Calculated properties

Within DFT-LDA, the (110) surface of chalcopyrite CuGaSe2 [I-42d] (7.9 Å film) is found to have an IP of 5.44 eV.

The (110) surface of Ge [Ia-3] (4.9 Å film, hydrogen-capped) was studied in PW91, where its IP equals 4.89 eV.

A sheet of BiSbSnTe4 [R3m] (1-layer slab) was studied in PBE+rVV10L (remark: doubtful), where its IP equals 4.99 eV.

The (100) face of ordered Sn0.5Si0.5O2 [Pmn2_1] (8.9 Å slab) was studied in PBE0@PBE, where its IP equals 8.16 eV.

The (110) face of GaP (3.8 Å slab) was studied in r²SCAN, where its IP equals 5.85 eV. As measured, it has an ionisation energy of 5.98 eV (single crystal, (110) face, 1x1 surface).

Within GGA-PBE, the (110) surface of rock-salt PbSe [Fm-3m] (13.1 Å film) is found to have an IP of 4.62 eV.

Within AM05, the (0001) surface of α-quartz SiO2 [P3121] (10.9 Å film) is found to have an IP of 8.43 eV. In experiments on SiO2 (amorphous), the ionisation energy is 9.4 eV.

A sheet of Bi2Te2S [R-3m] (2 layers) was studied in HSE06@PBE, where its IP equals 5.23 eV.

The (11-20) surface of Nb3VC2 [P3m1] (6.2 Å film) was studied in HSE (remark: doubtful: the step to a band edge, which was taken from another method's bands, may not hold here), where its IP equals 3.41 eV.

The (11-20) face of HgMgTe3Zn [P3m1] (11.2 Å slab) was studied in GGA-PBE, where its IP equals 5.19 eV.

A sheet of PbSnO2 [P4/nmm] (1 layer) was studied in PBE+D3(BJ) (remark: doubtful), where its IP equals 5.61 eV.

The (001) face of rutile-type H2Mg (12.0 Å slab) was studied in HSE06@PBE, where its IP equals 6.19 eV.